{"compound": "KCl(100)/FeSi(100) heterojunction, coincidence cell 3", "method": "r²SCAN+rVV10 with HSE06 band edges", "hole barrier from the film into the substrate [eV]": -3.61, "electron barrier from the substrate into the film [eV]": 1.52}
{"compound": "BaSnF6(10-10)/CdP2(100) heterojunction", "method": "r²SCAN+rVV10 with HSE06 band edges", "hole barrier from the film into the substrate [eV]": -6.28, "electron barrier from the substrate into the film [eV]": -0.643}
{"compound": "F-43m BeTe(110) on P-4m2 AlInP2(112) [zincblende (110)]", "method": "r²SCAN+rVV10 with HSE06 band edges", "hole barrier from the film into the substrate [eV]": 0.418, "electron barrier from the substrate into the film [eV]": 0.614}
{"compound": "Fm-3m NaF(100) on Cmc21 Rb2S3(110)", "method": "r²SCAN+rVV10 with HSE06 band edges", "hole barrier from the film into the substrate [eV]": -4.36, "electron barrier from the substrate into the film [eV]": 2.08}